Computed values

CuZnAl4 [No. 97] by PET-MAD-S 1.6 (machine-learned potential) => volume 15.0 Å³/atom
GeSiO4 [No. 20] by PBE (remark: doubtful: it includes the strain energy of another functional's geometry) => energy of formation -2.15 eV/atom